DFT results

At the r²SCAN level, a neutral vacant Cu site (VCu) in copper nickel aluminum sulfide (Cu2NiAlS4) [P-42m, tetragonal] (Cu-rich) shows a formation energy of 1.5 eV. At the r²SCAN level, SiS2 [I41/acd] shows a bulk elastic modulus of 16 GPa. According to r²SCAN, nickel oxide (Ni2O) [Pn-3m, cubic] has a magnetic moment of 0.0 μB per atom. At the r2SCAN+rVV10 level, OsAs4 [P21/c] shows a ρ_calc of 8.69 g/cm³, an energy relative to the most stable decomposition products of 80 meV per atom and a cohesive energy of 4.24 eV/atom. According to r²SCAN, the Ta-Pd-Cu compound TaPd6Cu2 [P-31m, trigonal] has a ρ_calc of 12.03 g/cm³, an energy relative to the most stable decomposition products of 94 meV per atom, a cohesive energy of 4.69 eV/atom and a density of states at the Fermi level of 0.63 per eV per atom. At the r²SCAN level, the Y-Cu-Au compound YCu6Au6 [Immm, orthorhombic] shows a magnetic moment of 0.0 μB per atom. According to r²SCAN, K2Nb6P3S6 [Pmc21] has a ρ_calc of 4.59 g/cm³, an energy relative to the most stable decomposition products of -3 meV per atom, a cohesive energy of 5.34 eV/atom and a density of states at the Fermi level of 0.17 per eV per atom. At the r2SCAN+rVV10 level, the (010) surface of lanthanum monosilicide [Cmcm, orthorhombic] shows a work function of 2.4 eV.